DFT results

We ran r2SCAN meta-GGA on Si on La's site next to a vacancy of O in hexagonal La2O3 (P-3m1) (charge +3, at a 4-fold site of O, 6-fold site of O and a 4-fold site of O, C1 symmetry, atom: the defect's Si, with 4 O as neighbours) and found that its on-site force constant (stiffest axis, with all other atoms held) is 41.8 eV/Å², its on-site force constant (middle axis, with all other atoms held) is 39.2 eV/Å² and its on-site force constant (softest axis, with all other atoms held) is 33.7 eV/Å².

We ran LAK on r2SCAN geometries on an O atom (neighbours Ga at 1.88 Å (which has 4 O), Zn at 2.01 Å (4 O), In at 2.38 Å (6 O), In at 2.51 Å (6 O); 3.45 Å from the defect) at an O vacancy holding one H (charge 0; as H on metal; the missing O was bonded to 4 In; nearest metals In at 2.1 Å, In at 2.1 Å, In at 2.1 Å, In at 2.6 Å and In at 2.9 Å) in non-crystalline In–Ga–Zn oxide with [In]:[Ga]:[Zn] = 3:2:1 (remark: not checked against measurements; a learned potential made the glass; it may ionize in a larger cell; this form is never the stable one in HSE06) and found that its isotropic ¹⁷O hyperfine coupling is -91.0 MHz, its principal ¹⁷O hyperfine value (smallest in size) is -75.0 MHz, its principal ¹⁷O hyperfine value (middle in size) is -76.0 MHz and its principal ¹⁷O hyperfine value (largest in size) is -123 MHz.

When an O atom (in C2CoNO3; bonded to C; one of 2 alike) of the adsorbed product of the step Co(CO)3(NO) → Co(CO)2(NO)* + CO on OH-terminated m-HfO2(-111) (terminal OH: 2.3 nm⁻², bridging OH: 2.3 nm⁻²) (adsorbed at an areal density of 0.76/nm²) is calculated with HSE06 ΔSCF on r2SCAN+rVV10 geometries (remark: its lab check passed, but had no case like this; the product may have lower forms; less sure, as electrons probably drifted into a level that the hole pulls down), the core-level O 1s binding energy (from the vacuum level of the adsorbate-free surface, calibrated to one measured line) is 538.40 eV and the core-level O 1s binding-energy shift (relative to the substrate's own line) is 3.21 eV.

We ran r2SCAN+rVV10//rev-vdW-DF2 on NiCp(NO) adsorbed on Ni/Si-terminated NiSi(111) precovered with 2.6 N(CH3)2 per nm² (supercell area of 1.16 nm²) (remark: the same calculation in rev-vdW-DF2 missed its lab check on clean surfaces; the layer rearranges into a higher form than its reference, and a lower one may exist; an adsorbed state may be short-lived) and found that its adsorption energy (negative if bound) is -2.52 eV and its change in adsorption energy from the clean surface (positive if weaker) is 0.74 eV.

When the gas-phase abstraction Si(CH3)3(N(CH3)2) + NH2 → Si(CH3)3(N(CH2)(CH3)) + NH3 is calculated with ωB97X-D3(BJ), the N-H distance (new bond in the second product) is 1.01 Å, the N-H Mayer bond order (new bond in the second product) is 1.00 and the Hirshfeld charge on the N in the second product is -0.33 e.

We ran HSE06 hybrid DFT on Be on In's site next to Mg on In's site in zinc-blende InP (F-43m) (in its lowest form at each charge) and found that its change in formation energy at a hydrostatic volume change of -1.5% (charge 0) is -77 meV, its change in formation energy at a hydrostatic volume change of +1.5% (charge 0) is 60 meV, its change in formation energy at -2% biaxial strain in the (001) plane in the most favourable orientation (charge 0) is -254 meV, its change in formation energy at +2% biaxial strain in the (001) plane in the most favourable orientation (charge 0) is 0 meV, its change in formation energy at -1% strain under uniaxial stress along [110] in the most favourable orientation (charge 0) is -78 meV and its change in formation energy at +1% strain under uniaxial stress along [110] in the most favourable orientation (charge 0) is -4 meV.

We ran harmonic transition-state theory on RPBE//rev-vdW-DF2 on the reaction Cu(cyclo[CCHCHCHCH])(P(CH3)3)* → Cu(P(CH3)3)* + cyclo[CCHCHCHCH]* on Al-terminated θ-CuAl2(001) (remark: no saddle, as the path falls straight to the products) and found that its log10 of the forward rate constant in s⁻¹ (200 °C) is 10.7, its log10 of the forward rate constant in s⁻¹ (300 °C) is 10.9, its log10 of the forward rate constant in s⁻¹ (400 °C) is 11.1 and its log10 of the backward rate constant in s⁻¹ (300 °C, per site at unit coverages) is 3.5.

When an N atom (bonded to H, C and N; donating an H bond to O) of intact adsorbed 1,2,4-triazole on hydroxylated monoclinic ZrO2(-111), with 4.5 bridging OH per nm² (coverage 0.75 per nm²) is calculated with r2SCAN+rVV10, the bond length N-H is 1.04 Å, the bond length N-C is 1.34 Å, the bond length N-N is 1.35 Å, the hydrogen-bond length from H to its acceptor (donated to O) is 1.78 Å and the height above the adsorbate-free surface's top heavy atom is 1.5 Å.

When sulfur on a lattice site (S_Si) in Si (silicon) (charge-neutral) is calculated with DFT (PBEsol) (remark: rough, as its electronic state depends on the k-points; the force constants are rough; sensitive to a small gap between the defect's levels), the on-site force constant of S (softest direction) is 4.3 eV/Å², the on-site force constant of S (intermediate direction) is 4.3 eV/Å² and the on-site force constant of S (stiffest direction) is 6.8 eV/Å².

When the reaction Si2Cl6* → 2 SiCl3* on Si-terminated NbSi2(10-12) precovered with 5.2 I per nm² (1.53 nm² cell) is calculated with r2SCAN+rVV10//rev-vdW-DF2 (remark: the same calculation in rev-vdW-DF2 missed its lab check on clean surfaces' barriers; the clean surface's value is doubtful; only an estimate, as no saddle converged; it binds differently on the clean surface), the energy of the transition state less that on the clean surface, both relative to the gas is 1.36 eV.

When aluminum-site magnesium paired with aluminum-site silicon (Mg_Al–Si_Al) in theta-aluminum oxide (C2/m) (charge -1, spin 1/2, on the Al site with 4 O at a mean 1.77 Å and the Al site with 6 O at a mean 1.93 Å, about C1 symmetry, nucleus: O with 1 Si at 1.77 Å and 3 Al at 1.96 to 2.03 Å, 1.77 Å from the atom with the most spin) is calculated with r2SCAN on HSE06 geometries (remark: this charge is never the stable one), the quadrupole coupling eQVzz/h of ¹⁷O is -2.68 MHz and the net spin on the atom (in its Voronoi cell) is 0.077 electrons.

We ran r2SCAN meta-GGA on an In dangling bond with two As and two O back-bonds close to the interface between Al2O3 and the In-terminated InAs(001) surface (1.0 Å into the InAs from interface 1, the upper cation-terminated (001) face of InAs against Al2O3, total charge 0, reaction: In-H → bare In + H in a nearby bond) (remark: one path at one site in one model; the bonds that change differ from those named; HSE06 and r2SCAN have different tops; a lower spin state wasn't relaxed; not checked against measurements) and found that its forward barrier is 1.46 eV and its reverse barrier is 1.36 eV.

We ran r2SCAN molecular dynamics on one impact of a neutral 25 eV Ne atom on rearranged amorphous Si3N4 with F and NH (impinging normally, impact parameters 1.77 Å (H, 0.7 Å above the top) and 1.30 Å (N, at the top), slab 0 K, depth below the host's uppermost atom, negative if above) (remark: one trajectory, not a mean; a learned potential made the glass) and found that its kinetic energy of the slab (at 146.7 fs) is 8.99 eV and its kinetic energy of the slab (at 186.9 fs) is 7.96 eV.

When a shorted capacitor of tetragonal (P4mm) BaTiO3 (001) between V(001) electrodes (17 cation planes thick, ending in BaO, bcc V strained to fit the film, started as one domain, polarity named as it started) is calculated with LDA on r2SCAN+rVV10 geometries (remark: not checked against measurements; the electrode is strained by up to 5.9%; the film split into two opposed domains, so its polarization and field are only means; carriers spilled into the film in r2SCAN+rVV10, so barriers and fields reflect a pinned band edge, not the interface; rough, as the potential in the film isn't linear), the out-of-plane electric field in the film (negative if it opposes the polarization) is -0.1 MV/cm.

When migration of the Nb_Ta–Va_Ta pair in rock-salt tantalum monocarbide (path: the lowest for long-range travel) is calculated with r2SCAN meta-GGA (remark: a rival form or path lies close; not checked against measurements), the lowest principal value of the saddle's elastic dipole less the ground state's orientation average (positive if it expands the crystal) is 2.8 eV, the middle principal value of the saddle's elastic dipole less the ground state's orientation average (positive if it expands the crystal) is 10.1 eV and the highest principal value of the saddle's elastic dipole less the ground state's orientation average (positive if it expands the crystal) is 35.7 eV.

When the aqueous cleavage of the Si-Si bond of Si(OH)3-SiH2BH3⁻ (a cluster model of boron-doped silicon) by water (pure water, 3 explicit water molecules added, via the associative pathway) is calculated with ωB97M-V/C-PCM//B3LYP-D4 (remark: this method missed its lab check), the Gibbs energy barrier at 25 °C (largest rise from the reactants or any minimum reached first) is 165.8 kJ/mol and the log10 of the Eyring rate per bond in s⁻¹ (25 °C, in pure water) is -16.3.